{"compound": "La₂Rh₂Au(110)", "space_group": "Cmmm, No. 65", "system": "t_film = 11.4 Å", "method": "r2SCAN+SOC", "remark": "doubtful: it includes the strain energy of another functional's geometry", "specific surface energy [J/m2]": 1.17}
{"compound": "cubic perovskite BaNbO₃", "space_group": "Pm3̄m, No. 221", "system": "Cs_Ba center, 1/8 substitution", "method": "HSE", "remark": "doubtful", "ΔE_sub [eV]": 1.99}
{"compound": "CaMg₅La₂(100)", "space_group": "I4/mmm, No. 139", "system": "t_film = 9.9 Å", "method": "r²SCAN", "remark": "doubtful: the cells may differ in a second way, such as a distortion that only some of them made, so their differences needn't come from the stated change", "density of states within about 0.2 eV of the Fermi energy [states/eV per atom]": 1.023}
{"compound": "BaSr2Ag3O6", "space_group": "C2/m", "method": "r²SCAN", "formation enthalpy [eV atom⁻¹]": -1.64}
{"compound": "Sn₃Br₂I₄", "space_group": "P3̄m1, No. 164", "method": "BEEF-vdW", "formation enthalpy [eV atom⁻¹]": -0.83}
{"compound": "MgVI4", "system": "sheet", "method": "GGA-PBEsol", "largest single-site spin moment (m_max) [Bohr magnetons]": 2.705}
{"compound": "In₅N₃As₂(112̄0)", "space_group": "R3̄m, No. 166", "system": "t_film = 3.5 Å", "method": "GGA-PBEsol", "EA [eV]": 4.72}
{"compound": "Hf₄TiCN₄", "space_group": "I4/m, No. 87", "system": "Cᵢ⁰ center, supercell of 30 atoms", "method": "r2SCAN+SOC", "density of states within about 0.4 eV of the Fermi energy [states/eV per atom]": 0.314}
{"compound": "M-type gadolinium tantalate", "system": "N_O center (3-fold site), 1/16 substitution", "method": "r²SCAN", "remark": "doubtful: it includes the strain energy of another functional's geometry", "ΔE_sub [eV]": 5.40}
{"compound": "CoNbGe₂(100)", "space_group": "P4/nmm, No. 129", "system": "t_film = 3.7 Å", "method": "r²SCAN", "density of states within about 0.2 eV of the Fermi energy [states/eV per atom]": 0.735}
{"compound": "Au₁₀Zn₂Bi", "space_group": "P1̄, No. 2", "system": "Cᵢ⁰ center, supercell of 26 atoms", "method": "r²SCAN", "density of states within about 0.4 eV of the Fermi energy [states/eV per atom]": 0.302}
{"compound": "In3AlAs4", "space_group": "Amm2", "method": "HSEsol", "calculated largest eigenvalue gap in the neighborhood of the Fermi level [eV]": 0.763, "calculated energy gap between occupied and unoccupied states [eV]": 0.763}
{"compound": "Ba₃Ti₂MnO₉", "space_group": "P3̄m1, No. 164", "system": "V_Ti⁰ center, 30-atom simulation cell, with respect to the elemental phases", "method": "r2SCAN+rVV10", "remark": "doubtful: it includes the strain energy of another functional's geometry", "E_form [eV]": 14.02}
{"compound": "CsPbBiCl₆", "space_group": "P312, No. 149", "method": "PBEsol+D3(BJ)", "remark": "doubtful: it includes the strain energy of another functional's geometry", "formation enthalpy [eV atom⁻¹]": -1.45}
{"compound": "Ca2MnRe3O16", "space_group": "Cm", "method": "r2SCAN+rVV10", "remark": "doubtful", "conduction-band effective mass [m₀]": 7.56}
{"compound": "Ca₂LaTaN₄", "space_group": "Pmn2₁, No. 31", "system": "V_La⁰ center, supercell of 32 atoms", "method": "HSE", "average outward movement of the atoms coordinating the defect site [Å]": 0.178, "maximum host-atom displacement [Å]": 0.304}